formula & space group & case & functional & remark & isotropic hyperfine parameter a for ²⁷Al [MHz] & b(²⁷Al) = (A$_∥$ − A$_{iso}$)/2 [MHz] \\
\hline
AlN & - & $\mathrm{C_{N}}$–$\mathrm{Zn_{Al}}$, charge -1, spin 1/2, about C3v symmetry, nucleus: Al with 4 N at 1.86 to 1.90 Å, 4.89 Å from the atom with the most spin, mean of 3 alike & HSE06 hybrid DFT & the isotropic part lacks core polarization & 4.17 & 0.80 \\
α-Al$_2$O$_3$ & R$\bar{3}$c & $\mathrm{C_{O}}$–$\mathrm{Mg_{Al}}$, charge -1, spin 1, about C1 symmetry, nucleus: Al with 5 O at 1.85 to 1.99 Å and 1 C at 2.07 Å, 2.07 Å from the atom with the most spin & PBEsol on HSE06 geometries & the isotropic part lacks core polarization & 39.7 & 5.91 \\